DFT results

PBEsol gives Si: silicon with 2 P added and 1 Si removed, structure d5fa45 an energy relative to the starting structure of 0.19 eV.